First-principles data

Calculations on a Cl atom (bonded to Zr, and to 2 Hf of the surface) of intact adsorbed ZrCl4 on HfO₂ (amorphous, 6.7 surface F per nm²) (at a coverage of 0.84/nm²) with HSE06 ΔSCF on r²SCAN+rVV10 geometries (remark: not checked against measurements; one small patch, and a learned potential made the glass; the surface is metastable, as it has a lower form; a bond of the surface opens) yield a Cl 2p3/2 binding energy shift relative to Cl bonded to Zr in gas-phase ZrCl₄ of -0.97 eV.

Calculations on a Cl atom (bonded to 3 W of the surface) of reacted TaCl5 (split into Cl4Ta (on W) and Cl (on W)) on clean (110) surface of tungsten (at a coverage of 0.88/nm²) with RPBE ΔSCF on r²SCAN+rVV10 geometries (remark: not checked against measurements; other products may be lower) yield a ΔE_B(Cl 2p3/2) + Φ(adsorbate-free surface), relative to the average over 5 Cl bonded to Ta in gaseous TaCl₅ of -1.61 eV.

Calculations on a Cl atom (bonded to Mo; Cl-Mo 2.29 Å) of intact adsorbed MoCl5 on (2×2)-O_fcc/Ir(111) at θ_O = 0.25 (at a coverage of 0.98/nm²) with r²SCAN ΔSCF on r²SCAN+rVV10 geometries (remark: not checked against measurements; may be in another magnetic state; at best metastable, as a reacted form is lower; a bond of the surface opens) yield a ΔBE(Cl 2p3/2) vs. Cl bonded to H in HCl(g) (adsorbate-free surface work function Φ added) of -4.63 eV, a Cl 2p3/2 BE shift, initial-state part (adsorbate-free surface WF added, reference: Cl bonded to H in gas-phase HCl) of -0.21 eV and a Cl 2p3/2 BE shift due to final-state effects, referenced to Cl bound to H in HCl vapor (WF of the adsorbate-free surface added to the BE) of -4.42 eV.

With r²SCAN ΔSCF on r²SCAN+rVV10 geometries, we obtain for a Cl atom (bonded to B) of intact adsorbed BCl3 on bare amorphous Al2O3 (coverage 0.90 per nm²) (remark: not checked against measurements; one small patch, and a learned potential made the glass; at best metastable, as a reacted form is lower; a bond of the surface opens) a Cl 2p3/2 binding energy shift relative to Cl bonded to B in gas-phase BCl₃ of -1.69 eV, an initial-state term of ΔE_B(Cl 2p3/2) relative to Cl attached to B in BCl₃ gas of -0.78 eV and a Cl 2p3/2 BE shift due to final-state effects, referenced to Cl bound to B in BCl₃ vapor of -0.91 eV.

Calculations on a Cl atom (bonded to Hf; one of 4 alike) of intact adsorbed HfCl4 on amorphous Si3N4 with 4.3 F and 4.3 NH per nm² (coverage 0.86 per nm²) with PBEsol ΔSCF on r²SCAN+rVV10 geometries (remark: not checked against measurements; one small patch, and a learned potential made the glass; the surface is metastable, as it has a lower form) yield a Cl 2p3/2 binding energy shift relative to Cl bonded to Hf in gas-phase HfCl₄ of -2.22 eV.

With PBEsol ΔSCF on r²SCAN+rVV10 geometries, we obtain for a Cl atom (in Cl2HSi; bonded to Si, and to Cu of the surface) of reacted SiHCl3 (split into Cl2HSi (on Cu) and Cl (on Cu)) on bare Cu(100) (coverage 0.99 per nm²) (remark: not checked against measurements; other products may be lower) a ΔBE(Cl 2p3/2) vs. Cl bonded to Si in SiHCl₃(g) (adsorbate-free surface work function Φ added) of -2.96 eV.

Calculations on a Cl atom (bonded to La of the surface; accepting 3 H bonds from O) of reacted Cl2 (split into 2 × Cl (on La)) on hydroxylated hexagonal La2O3(0001), with 10.0 OH per nm² (coverage 0.83 per nm²) with r²SCAN ΔSCF on r²SCAN+rVV10 geometries (remark: not checked against measurements; one of several forms of this termination; the surface is metastable, as it has a lower form; other products may be lower; a little less sure, as it converged slowly) yield a Cl 2p3/2 core-level shift (CLS) from Cl bonded to Cl in the free Cl₂ molecule of -6.87 eV and a final-state relaxation contribution to the Cl 2p3/2 chemical shift referenced to Cl bonded to Cl in the free Cl₂ molecule of -1.86 eV.

With PBEsol ΔSCF on r²SCAN+rVV10 geometries, we obtain for a Cl atom (in Cl5Si2; bonded to Si; Cl-Si 2.07 Å; one of 4 alike) of reacted Si2Cl6 (split into Cl5Si2 (on Ge) and Cl (on Si)) on buckled-dimer Si₀.₅Ge₀.₅(100)p(2×2) surface without adsorbates (at a coverage of 0.82/nm²) (remark: not checked against measurements; one random arrangement of the alloy; other products may be lower) a Cl 2p3/2 binding energy shift relative to Cl bonded to Si in gas-phase Si₂Cl₆ of -1.82 eV.

With r²SCAN ΔSCF on r²SCAN+rVV10 geometries, we obtain for a Cl atom (in ClH2Si; bonded to Si, and to Si of the surface) of reacted SiH2Cl2 (split into ClH2Si (on C and Si) and Cl (on Si)) on clean hexagonal 4H-SiC(11-20) (at a coverage of 0.93/nm²) (remark: not checked against measurements; other products may be lower) a Cl 2p3/2 binding energy shift relative to Cl bonded to Si in gas-phase SiH₂Cl₂ of -0.39 eV, an initial-state term of ΔE_B(Cl 2p3/2) relative to Cl attached to Si in SiH₂Cl₂ gas of 1.79 eV and a Cl 2p3/2 BE shift due to final-state effects, referenced to Cl bound to Si in SiH₂Cl₂ vapor of -2.18 eV.

With r²SCAN ΔSCF on r²SCAN+rVV10 geometries, we obtain for a Cl atom (in Cl4Ta; bonded to Ta; one of 2 alike) of reacted TaCl5 (split into Cl4Ta (on F, O and Zn) and Cl (on Zn)) on fluorinated wurtzite ZnO(10-10), with 11.9 F per nm² (coverage 0.75 per nm²) (remark: not checked against measurements; the surface is metastable, as it has a lower form; other products may be lower) a Cl 2p3/2 core-electron binding-energy shift relative to molecular TaCl₅ in the gas phase, Cl bound to Ta, mean over 5 atoms of -0.22 eV, an initial-state contribution to the Cl 2p3/2 core-level shift relative to Cl bonded to Ta in gaseous TaCl₅, a mean over 5 such atoms of 0.90 eV and a chlorine 2p3/2 shift, final-state (screening) part, relative to Cl bonded to Ta in gaseous TaCl₅, averaged over 5 such atoms of -1.12 eV.

With r²SCAN ΔSCF on r²SCAN+rVV10 geometries, we obtain for a Cl atom (bonded to 3 Rh of the surface) of reacted NbCl5 (split into Cl4Nb (on Rh) and Cl (on Rh)) on clean (111) surface of rhodium (at a coverage of 1.01/nm²) (remark: not checked against measurements; other products may be lower) a ΔE_B(Cl 2p3/2) + Φ(adsorbate-free surface), relative to the average over 5 Cl bonded to Nb in gaseous NbCl₅ of -2.12 eV, an initial-state part of the Cl 2p3/2 shift (relative to Cl bonded to Nb in gaseous NbCl5, a mean over 5 such atoms, after adding the adsorbate-free surface's work function) of 0.67 eV and a final-state (screening) part of the Cl 2p3/2 shift (relative to Cl bonded to Nb in gaseous NbCl5, a mean over 5 such atoms, after adding the adsorbate-free surface's work function) of -2.79 eV.

With RPBE ΔSCF on r²SCAN+rVV10 geometries, we obtain for a Cl atom (in Cl2MoO; bonded to Mo) of reacted MoOCl4 (split into Cl2MoO (on Co and Si), Cl (on Si) and Cl (on Co and Si)) on bare CoSi2(111), ending in a Si-Co-Si trilayer (coverage 0.91 per nm²) (remark: not checked against measurements; other products may be lower) a ΔBE(Cl 2p3/2) vs. Cl bonded to Mo in MoOCl₄(g) (adsorbate-free surface work function Φ added) of -2.81 eV.

Calculations on a Cl atom (bonded to Mo, and to Ti of the surface; Cl-Mo 2.86 Å, Cl-surface Ti 2.39 Å) of intact adsorbed MoOCl4 on bare anatase TiO2(101) (coverage 0.86 per nm²) with PBEsol ΔSCF on r²SCAN+rVV10 geometries (remark: not checked against measurements; partly dissociated, with a bond stretched by over 18%; at best metastable, as a reacted form is lower) yield a Cl 2p3/2 binding energy shift relative to Cl bonded to Mo in gas-phase MoOCl₄ of -2.46 eV.

Calculations on a Cl atom (in CH3AlCl; bonded to Al) of reacted AlMe2Cl (split into CH3AlBrCl (with Br from the slab, with no bond to the surface) and CH3 (on Si)) on Br-terminated Si(100)-(2×1) (one Br per dimer atom) (at a coverage of 0.85/nm²) with r²SCAN ΔSCF on r²SCAN+rVV10 geometries (remark: not checked against measurements; other products may be lower) yield a Cl 2p3/2 BE shift from gas-phase Al(CH3)2Cl Cl bonded to Al of -1.35 eV, an initial-state part of the Cl 2p3/2 shift (relative to Cl bonded to Al in gaseous AlMe2Cl) of 0.03 eV and a final-state (screening) part of the Cl 2p3/2 shift (relative to Cl bonded to Al in gaseous AlMe2Cl) of -1.38 eV.

With RPBE ΔSCF on r²SCAN+rVV10 geometries, we obtain for a Cl atom (bonded to Mo) of intact adsorbed MoCl5 on clean (110) surface of tantalum (at a coverage of 0.81/nm²) (remark: not checked against measurements; at best metastable, as a reacted form is lower; a charge-transfer final state, so the main line may lie higher) a ΔBE(Cl 2p3/2) vs. Cl bonded to H in HCl(g) (adsorbate-free surface work function Φ added) of -5.28 eV.

Calculations on a Cl atom (bonded to Hf) of intact adsorbed HfCl4 on clean (111) surface of platinum (at a coverage of 0.94/nm²) with RPBE ΔSCF on r²SCAN+rVV10 geometries (remark: not checked against measurements; a charge-transfer final state, so the main line may lie higher) yield a ΔBE(Cl 2p3/2) vs. Cl bonded to Hf in HfCl₄(g) (adsorbate-free surface work function Φ added) of -2.38 eV.